{"formula": "KSrSb", "sg": "P4/nmm", "xc": "PET-OMat-S (machine-learned potential)", "incompressibility [GPa]": 15}
{"formula": "Hf2V3Rh", "sg": "R-3m", "xc": "LAK", "calculated electronic band gap [eV]": 0.00}
{"formula": "Nb5MoCN5", "sg": "P3m1", "xc": "rev-vdW-DF2", "density of states within about 0.4 eV of the Fermi energy [states/eV per atom]": 0.260}
{"formula": "NbRh", "sg": "P4/mmm", "xc": "LDA", "density of states within about 0.2 eV of the Fermi energy [states/eV per atom]": 0.791, "Fermi velocity averaged over the Fermi surface [10⁵ m/s]": 6.337}
{"formula": "Lu2SSe2", "sg": "Immm", "xc": "HSE12", "calculated E_g^dir [eV]": 2.590}
{"formula": "Fe5Ni3", "sg": "R32", "xc": "PBEsol", "V/N [Å³/atom]": 11.2}
{"formula": "Ca2Ti2SnO8", "sg": "C2/m", "xc": "LDA", "remark": "doubtful: it includes the strain energy of another functional's geometry", "formation energy per atom [eV/atom]": -3.18}
{"formula": "CeIr", "sg": "P63/mmc", "xc": "HISS", "calculated electronic band gap [eV]": 0.00}
{"formula": "Ba3Ca3Sr2Ta4O18", "sg": "P-6", "xc": "PBEsol", "remark": "doubtful: the cell and its end members may not have kept one structure", "excess enthalpy over a mechanical mixture of P63/m Ba3SrTa2O9 and P63/m Ca3SrTa2O9 [meV atom⁻¹]": 28.60}
{"formula": "PbS2", "sg": "I4/mcm", "case": "+1.2% uniaxial strain along [100]", "xc": "LDA", "calculated electronic band gap [eV]": 0.00}
{"formula": "Tl2Pb2S3", "sg": "C2/m", "xc": "r2SCAN", "unit cell dimension a [Å]": 14.04, "b lattice parameter [Å]": 4.181, "unit-cell parameter c [Å]": 6.948, "mass per unit volume [g/cm³]": 7.519, "⟨d_NN⟩ [Å]": 2.786, "β (conventional cell) [degrees]": 95.27}
{"formula": "SrLa2S2F4", "sg": "I4/mmm", "case": "-0.5% biaxial strain in the (001) plane", "xc": "GW (G0W0@HSE06)", "calculated E_g^dir [eV]": 3.590}
{"formula": "Na2HgSiSe4", "sg": "I-42m", "xc": "vdW-DF3-opt2", "formation energy per atom [eV/atom]": -0.61}
{"formula": "LiCdP", "sg": "R-3m", "xc": "HSE12s", "calculated E_g^dir [eV]": 1.688, "experimental value": "LiCdP (half-Heusler, F-43m): band gap = 1.3 eV"}
{"formula": "MgCu2SiS4", "sg": "Pmn21", "case": "-3.6% biaxial strain in the (010) plane", "xc": "SCAN+rVV10", "strain-induced change in total energy [meV atom⁻¹]": 21.74, "average in-plane normal stress (+ tensile, − compressive) [GPa]": -4.882}
{"formula": "AlGa3CO4", "sg": "Cc", "xc": "r2SCAN", "total (electronic + ionic) dielectric constant": 6.9}
{"formula": "Li2CaMgBr4Cl2", "sg": "P1", "xc": "r2SCAN", "electron effective mass [m_e]": 0.37}
{"formula": "VGa", "sg": "Cmcm", "xc": "r2SCAN", "remark": "without LO-TO splitting", "ω_max(Γ) [1/cm]": 319}
{"formula": "cassiterite (SnO2)", "case": "+0.8% uniaxial strain along [110]", "xc": "BEEF-vdW", "lowest Γ-point phonon frequency excluding acoustic modes (imaginary reported as negative) [1/cm]": 113.8}
{"formula": "BaPt2As", "sg": "I-42d", "xc": "HISS", "V/N [Å³/atom]": 27.6}
{"formula": "AlB2N3", "sg": "P3m1", "xc": "PET-OMAD-S (machine-learned potential)", "V/N [Å³/atom]": 7.4}
{"formula": "Na2SnGeBr6", "sg": "R3", "xc": "MACE-MPA-0+D3(BJ) (machine-learned potential)", "remark": "without LO-TO splitting", "ω_max(Γ) [1/cm]": 166}
{"formula": "ScGa3Se4Te2", "sg": "C2", "xc": "HSE12s", "density of states within about 0.4 eV of the Fermi energy [states/eV per atom]": 0.199}
{"formula": "CuAu", "sg": "P6/mmm", "xc": "r2SCAN", "density of states within about 0.2 eV of the Fermi energy [states/eV per atom]": 0.308}
{"formula": "LiZrRhPb", "sg": "F-43m", "xc": "PET-MAD-S 1.6 (machine-learned potential)", "longitudinal sound speed in the polycrystalline material [km/s]": 4.109, "transverse acoustic velocity v_T in polycrystalline form [km/s]": 1.994, "elastic Debye temperature θ_D [K]": 257.0}
{"formula": "ZrCoAs", "sg": "F-43m", "xc": "r2SCAN", "harmonic mean of the directional hole effective masses [m_e]": 1.180}
{"formula": "vacancy-ordered double perovskite Cs2TeBr6", "xc": "HSE06", "calculated E_g^dir [eV]": 2.909}
{"formula": "Y3RhZn2", "sg": "P4/mmm", "xc": "PBEsol+SOC", "density of states within about 0.2 eV of the Fermi energy [states/eV per atom]": 0.739}
{"formula": "Sn4SSeTe2", "sg": "Pm", "xc": "r²SCAN+rVV10", "harmonic mean of the directional hole effective masses [m_e]": 0.314}
{"formula": "Lu2S", "sg": "P63mc", "xc": "HSE06", "remark": "without LO-TO splitting", "ω_max(Γ) [1/cm]": 287}
{"formula": "B4PAsSb2", "sg": "R3m", "xc": "PBEsol", "remark": "doubtful", "total (electronic + ionic) dielectric constant": 11.1}
{"formula": "CsScTe2", "sg": "R-3m", "xc": "PBEsol", "remark": "without LO-TO splitting", "ω_max(Γ) [1/cm]": 233}